First-principles data

Within PBEsol, BaCu2SiS4 (space group I-42m, no. 121) is found to have a calculated minimum direct energy gap of 1.230 eV.